{"compound": "gadolinium orthochromite", "space_group": "Pnma", "method": "r2SCAN+U", "remark": "the magnetic order is undecided", "magnetic moment [Bohr magnetons per atom]": 0.00}
{"compound": "Cr₃N₂", "space_group": "R-3c", "method": "DFT (r2SCAN)", "bulk modulus B [GPa]": 182}